Within HSE06 ΔSCF on r2SCAN+rVV10 geometries, a surface Hf atom (bonded to 5 O and F, and to N of the adsorbate; 3.4 Å below the adsorbate-free surface's top heavy atom) beside intact adsorbed SiMe2(NMe2)2 on amorphous HfO$_{2}$ bearing 6.7 fluorine atoms per square nanometer (adsorbed at a surface density of 0.84 × 10¹⁴ per cm²) (remark: its lab check passed, but had no case like this; one small patch, and a learned potential made the glass; the surface is metastable, as it has a lower form; less sure for a transition metal in a compound) is found to have a ΔE$_{B}$(Hf 4f7/2) relative to the substrate line of 0.46 eV.

A Hf atom (bonded to 4 F, and to 2 N of the surface) of intact adsorbed HfF4 on amorphous Si2N2O with 1.7 NH2, 3.4 OH and 3.4 NH per nm² (coverage 0.85 per nm²) was studied in HSE06 ΔSCF on r2SCAN+rVV10 geometries (remark: not checked against measurements; one small patch, and a learned potential made the glass; the surface is metastable, as it has a lower form; less sure for a transition metal in a compound), where its Hf 4f7/2 chemical shift referenced to the hafnium atom bonded to 4 F in the free HfF$_{4}$ molecule equals -2.98 eV.